First-principles data

With DFT-r2SCAN, we obtain for the (001) face of Zr3Co4Ge4 (#71) a surface energy of 1.83 J m-2.